Simulation summary

[r²SCAN+rVV10] polar Pca2_1 ZrO2(001) slab between the Hf faces of two HfN(111) electrodes shorted together, 8 cation planes thick, rock-salt HfN strained to fit the film, abrupt single-domain model, polarization counted from cubic fluorite, at the interface that the polarization points away from (remark: not checked against measurements; the film reconstructed here): areal density of contacts from the film's O to the electrode's Hf = 22.5 per nm², shortest length of contacts from the film's O to the electrode's Hf = 2.17 Å, mean length of contacts from the film's O to the electrode's Hf = 2.24 Å, areal density of contacts from the film's Zr to the electrode's Hf = 27.5 per nm², shortest length of contacts from the film's Zr to the electrode's Hf = 3.08 Å, mean length of contacts from the film's Zr to the electrode's Hf = 3.57 Å